Computed values

Formula	Case	Functional	Remark	⁹¹Zr Fermi contact term A_iso [MHz]
monoclinic zirconium(IV) oxide	Ta-H pair (Ta_{Zr}–Hᵢ), charge -1, spin 1/2, about C1 symmetry, nucleus: Zr with 7 O at 2.07 to 2.26 Å, 3.53 Å from the atom with the most spin	PBEsol on HSE06 geometries	hardly checked against measurements for such a metal; the isotropic part is numerically unsure by about 3 MHz; the isotropic part lacks core polarization	-6.42